r2SCAN with HSE06 band edges predicts that a V_Ca center in Ca2P2S6 (space group #14) (growth conditions most conducive to defect formation) (remark: further charges may be stable) has a formation energy with the Fermi level at midgap of -0.13 eV. HSE06 hybrid DFT predicts that Cl vacancy hopping in rock salt lithium chloride (singly positive) has a 1NN hop barrier (d = 3.61 Å) of 0.70 eV. r2SCAN with HSE06 band edges predicts that a V_Sc center in MgScGaO4 (space group #74) has a number of unpaired spins in charge state -2 of 1 and a number of unpaired spins in charge state -3 of 0.00. r2SCAN meta-GGA predicts that the Pt2GaSn (100) surface (space group #11) (terminated by 2 Pt over Sn) has a directionally averaged tensile surface stress of -0.1 N/m. r2SCAN meta-GGA gives the Ca2In (101) surface (space group #62) (terminated by Ca over In and Ca) a directionally averaged tensile surface stress of 0.1 N/m. HSE06 hybrid DFT predicts that the AgInTeS (101) surface (space group #24) (terminated by Te over In, from the bulk band edges) has a valence band maximum below the vacuum level of 5.80 eV. r2SCAN+rVV10 gives a self-trapped hole (STH) in trigonal elemental selenium (space group #152) (remark: no self-trapped carrier was found) a stabilisation energy of the self-trapped state of 0.00 eV. r2SCAN with HSE06 band edges gives C on O's site in AgIn(SO4)2 (space group C2/m) (site 4i at 0.25 0 0.44, in the growth that favours it most) a formation energy with the Fermi level at midgap of 5.92 eV.